Calculated properties

Formula; Symmetry; Case; Functional; Result
HgAg2SiTe4; I-42m, no. 121; (100) slab, 6.2 Å film; LDA; "average distance from each atom to its closest neighbor 2.550 angstrom; film thickness (nucleus to nucleus) 6.346 angstrom; minimum distance between any two atoms 2.431 angstrom"
TiSiO4; C2; -; PET-OMat-S (machine-learned potential); cell volume per atom 19.1 A^3/atom